Calculated properties

r2SCAN+rVV10//rev-vdW-DF2 run on the reaction Al(CH3)3* → Al(CH3)2* + CH3* on Rh(211) precovered with 5.6 Cl per nm², 1.07 nm² cell (remark: the same calculation in rev-vdW-DF2 missed its lab check on clean surfaces' barriers; a bond is so stretched that an adsorbate may be little more than its pieces; an adsorbed state may be short-lived; it may split as it lands; the saddle has no imaginary mode on a rigid slab; the layer rearranges into a higher form than its reference, and a lower one may exist; the slab's lower magnetic state isn't used) finished: transition-state energy relative to the adsorbed reactant = 0.06 eV